Simulation summary

| Crystal | Case | Theory | Remark | log10 θ_eq of the intact molecule at 250 °C, neglecting reactions |
|---|---|---|---|---|
| methylated amorphous SiO2 (a model of SiOCH), with 2.8 Si-CH3 and 1.4 OH per nm², carrying the product of C-H* + RuO4 → C-(RuO4·H)* | H2 adsorbed, supercell area 1.45 nm², p_gas = 10 Pa | transition-state theory on rev-vdW-DF2//r²SCAN+rVV10 | not checked against measurements; one patch of a glass that a learned potential made; the slab may have a lower form | -8.3 |